Computed values

tantalum trialuminide in I4/mmm, D0₂₂ structure, uniaxial strain normal to (001), lateral dimensions fixed by r²SCAN => lowest phonon frequency (over a small supercell's wavevectors without the translations, negative if imaginary, at 12% tensile strain) 1.88 THz, lowest phonon frequency (over a small supercell's wavevectors without the translations, negative if imaginary, at 15% tensile strain) 0.70 THz
boron monophosphide in F-43m, [111] tensile deformation with full transverse and shear relaxation by r²SCAN => lowest phonon frequency (over a small supercell's wavevectors without the translations, negative if imaginary, at 15% tensile strain) 5.83 THz